Calculated properties

We ran DFT-PBEsol on the point defect Sb_Ge in hexagonal Mg₃PtAl₃Ge₂ [P6̄2m] (1 in 6) and found that its substitutional energy is 0.21 eV.
When W substituting for Zn in LiNbO3-type ZnTiO3 [R3c] (1 in 8) is calculated with DFT (r2SCAN), the substitutional energy is 2.10 eV.
When trigonal SrMgZn₂Ge₂ [P3̄m1] is calculated with HSE12s, the electronic DOS in a window of about ±0.2 eV centered on the Fermi energy is 0.106 states/eV per atom.
We ran DFT-PBEsol on the point defect As_Te in rhombohedral ScTlTe₂ [R3̄m] (1 in 14) and found that its substitutional energy is 0.77 eV.
When a neutral Ta vacancy (site 3 of 7) in Ta7WC4 [Pm] (24-atom cell) is calculated with rMS-RPBEl, the electronic DOS in a window of about ±0.4 eV centered on the Fermi energy is 0.396 states/eV per atom.
When the neutral point defect V_Ac in monoclinic Na₂AcYSe₄ [P2/m] (32-atom cell) is calculated with AK13, the net spin magnetic moment per cell is 3 Bohr magnetons and the maximum local spin moment is 0.350 Bohr magnetons.
We ran DFT (r2SCAN) on the neutral point defect V_Nb (site 3 of 5) in tetragonal Nb₁₄ZnSn [P4/mmm] (32-atom cell) and found that its electronic DOS in a window of about ±0.4 eV centered on the Fermi energy is 0.899 states/eV per atom.
When a neutral Mg vacancy in MgPbSnS3 [P3m1] (24-atom cell) is calculated with mTASK, the computed maximum gap around the Fermi energy is 1.232 eV and the computed electronic gap between occupied and empty levels is 1.232 eV.
We ran PET-OMAD-S (machine-learned potential) on a (100)-oriented surface of orthorhombic Au₂In [Cmc2₁] (4.4 Å film) (remark: doubtful: the cells may differ in a second way, such as a distortion that only some of them made, so their differences needn't come from the stated change) and found that its surface formation energy is 0.82 J/m².
When tetragonal ordered Ta₀.₃₇₅Nb₀.₆₂₅ [P4/mmm] is calculated with DFT (r2SCAN), the electronic DOS in a window of about ±0.2 eV centered on the Fermi energy is 1.365 states/eV per atom.
When hexagonal Ta₈RuAlC₆ [P6̄m2] is calculated with DFT-PBEsol, the bulk elastic modulus is 275 GPa.
When Bi substituting for Pd in B2 PdCu [Pm-3m] (1 in 16) is calculated with DFT (LDA) (remark: doubtful), the electronic DOS in a window of about ±0.4 eV centered on the Fermi energy is 0.604 states/eV per atom.
When monoclinic TiV₃B₄ [Cm] is calculated with DFT (r2SCAN), the mean separation ⟨d⟩ between vanadium and its 7 closest neighbors is 2.278 Å and the mean separation ⟨d⟩ between titanium and its 7 closest neighbors is 2.295 Å.
When a (100)-oriented surface of monoclinic Pt₃Pd₇ [C2/m] (20.6 Å film) is calculated with hybrid DFT (HSE06), the electronic DOS in a window of about ±0.2 eV centered on the Fermi energy is 1.165 states/eV per atom.
We ran r²SCAN+rVV10 on the point defect Mo_Ru in C54 RuAl₂ (1 in 8) and found that its substitutional energy is 2.45 eV.
We ran PET-OMAD-S (machine-learned potential) on orthorhombic CaNb₂IrPt [Fmm2] (remark: doubtful: the cell and its end members may not have kept one structure) and found that its mixing energy relative to CaNb₂Ir₂ and CaNb₂Pt₂ in the I4/mmm structure is 11.59 meV/atom.
When the neutral point defect V_In (site 4 of 4) in monoclinic ordered In₀.₈Ga₀.₂As [Cm] (30-atom cell) is calculated with DFT (r2SCAN), the maximum local spin moment is 0.255 Bohr magnetons.
When a (010)-oriented surface of orthorhombic LaAuZn₂Si [Imm2] (12.7 Å film) is calculated with hybrid DFT (HSE06), the vacuum work function is 3.67 eV.
When cubic LaO [I4̄3m] is calculated with r²SCAN+D3(BJ)-ATM, the electronic DOS in a window of about ±0.2 eV centered on the Fermi energy is 0.685 states/eV per atom.
When LaY4GaSe4 [Cm] is calculated with DFT (r2SCAN), the electronic DOS in a window of about ±0.4 eV centered on the Fermi energy is 0.342 states/eV per atom.
We ran DFT (r2SCAN) on a (101̄0)-oriented surface of hexagonal Sr₆PtBi₂ [P6̄2m] (15.2 Å film) and found that its surface formation energy is 0.43 J/m².
We ran DFT-PBEsol on the (001) surface of Co2Pt [I41/amd] (5.5 Å film) (remark: doubtful) and found that its magnetic moment is 1.42 μ_B/atom.
When the point defect Ta_Sr in tetragonal SrHfO₃ (1 in 8) is calculated with LDA (VWN), the net spin magnetic moment per cell is 3 Bohr magnetons and the maximum local spin moment is 1.564 Bohr magnetons.
We ran hybrid DFT (HSE06) on triclinic Cd₃In₂GeO₈ [P1] and found that its computed maximum gap around the Fermi energy is 1.948 eV and its computed electronic gap between occupied and empty levels is 1.948 eV.